Computed values

CdHgTeSe (R3m), F in an interstitial position (Fᵢ)
functional: r²SCAN+rVV10
binding energy of a single interstitial F atom: 2.49 eV
volume change on inserting one F atom: -2.9 Å^3
M_tot(host cell + one F atom) − M_tot(host cell): 0.00 Bohr magnetons